Computed values

We ran DFT (r2SCAN) on Y6As5 [No. 12] and found that its r2SCAN electron-phonon resistivity at 300 K in the lowest-resistivity direction, including any SOC correction is 25.02 micro-ohm cm. When PrNiIn4 [Cmcm] is calculated with DFT (r2SCAN), the r2SCAN electron-phonon resistivity at 300 K in the lowest-resistivity direction, including any SOC correction is 18.45 micro-ohm cm.